## rhombohedral Bi3SbTe6 (R3m, No. 160)
GFN1-xTB (tight binding) results
volume: 30.2 Å³ per atom

## rhombohedral Cu3Zn2 (R-3m, No. 166)
DFT (PBE) results
theoretical density: 8.197 g/cc
mean nearest-neighbour distance: 2.588 Å
unit-cell edge length a: 2.645 Å
length of lattice vector c: 32.23 Å
mean Cu-site bond distance (CN = 12): 2.614 Å

## AuNi2Sn (P-6m2)
DFT (PBEsol) results
volume: 16.1 Å³ per atom

## AlTaO4 (C2/m), -1.5% uniaxial strain along [010]
DFT (PBEsol) results
hole eff. mass (directional harmonic avg.): 2.594 m_0
energy difference ΔE with respect to the unstrained lattice: 2.645 meV per atom
longitudinal stress in uniaxial tension (+) or compression (−): -4.559 GPa

## ordered Bi2S1.5Se1.5, 2D form
vdW-DF2 results
theoretical lowest direct band-gap energy E_dir: 1.229 eV

## Ag2PbSbI (P3m1)
rev-vdW-DF2 results
minimum optical phonon frequency ω_min at the Γ point (imaginary modes negative): 22.26 cm⁻¹

## trigonal ordered Sn0.125Si0.875 (P3m1, No. 156)
DFT (PBEsol) results
volume: 21.6 Å³ per atom

## Pb3V2O7 (I4/mmm)
MACE-MPA-0 (machine-learned potential) results
minimum optical phonon frequency ω_min at the Γ point (imaginary modes negative): -82.56 cm⁻¹

## rhombohedral C3Si (R3m, No. 160), (0001) biaxial strain, ε = +0.75%
PBE0@PBE results
theoretical bandgap: 3.12 eV

## monoclinic AgBMnO3 (C2/c, No. 15)
DFT (r2SCAN) results
maximum site-projected spin moment: 4.520 μ_B

## trigonal ordered Mg0.25Cd0.75S0.5Se0.5 (P3m1, No. 156)
PET-MAD-S 1.6 (machine-learned potential) results
remark: without LO-TO splitting
ω_max(Γ): 359 cm⁻¹

## tetragonal ordered Mg0.5Cd0.5Te (P-4m2, No. 115)
DFT (PBEsol) results
energy difference ΔE with respect to the R3m phase: 1.20 meV per atom

## orthorhombic ordered In0.5Al0.5P0.5As0.5 (Pmm2, No. 25), under +4.5% shear between [100] and [001]
rSCAN results
hole eff. mass (directional harmonic avg.): 0.240 m_0
energy difference ΔE with respect to the unstrained lattice: 7.805 meV per atom
τ_shear: 2.306 GPa

## hexagonal InMnO3 (P6_3/mmc, No. 194)
DFT (PBE) results
formation enthalpy: -1.63 eV/atom

## SnSi11 (C222), -1.6% biaxial strain in the (001) plane
DFT (r2SCAN) results
maximum first-shell bond length around tin: 2.836 Å
strain perpendicular to the (001) plane: 0.821 %

## monoclinic HfNbO8Si2 (P2, No. 3)
DFT (PBEsol) results
remark: doubtful: it includes the strain energy of another functional's geometry
formation enthalpy: -2.71 eV/atom

## tetragonal Sc2CH2 (I-4m2, No. 119)
DFT (r2SCAN) results
theoretical lowest direct band-gap energy E_dir: 1.770 eV

## tetragonal ordered Al0.5Ga0.5N (P4/mmm, No. 123)
DFT (r2SCAN) results
remark: without LO-TO splitting
ω_max(Γ): 674 cm⁻¹

## trigonal N3NbTi2 (P-3m1, No. 164), (0001) biaxial strain, ε = -0.5%
DFT (PBE) results
remark: doubtful
energy difference ΔE with respect to the unstrained lattice: 1.004 meV per atom

## BiGeS4Sb, 2D form
LAK results
theoretical bandgap: 0.49 eV

## orthorhombic GeHfO8Si2 (Pmmm, No. 47), at 10 GPa
MACE-MPA-0+D3(BJ) (machine-learned potential) results
volume: 9.1 Å³ per atom

## Zr6Al2CO (C2/m), -1.2% biaxial strain in the (001) plane
DFT (PBEsol) results
maximum first-shell bond length around carbon: 2.287 Å
strain perpendicular to the (001) plane: 0.828 %

## trigonal ordered Hf0.5Ti0.5N (P-3m1, No. 164)
PET-OMat-S (machine-learned potential) results
incompressibility: 232 GPa

## monoclinic O3SiZn (C2/m, No. 12), uniaxial strain ε = -2.25% along [010]
DFT (PBEsol) results
unit-cell edge length a: 12.32 Å
cell parameter along the b axis: 2.755 Å
length of lattice vector c: 5.711 Å
theoretical density: 5.025 g/cc
mean nearest-neighbour distance: 1.766 Å
minimum distance from Zn to its nearest neighbors: 1.894 Å
observed: unstrained O3SiZn (ilmenite, R-3): density 5.253 g/cm³ (X-ray density, powder X-ray diffraction)